DFT results

PBEsol, harmonic run on TaIrGe (F-43m, cubic), element: Ge finished: PBEsol rms displacement of Ge along one axis at 298 K = 0.064 Å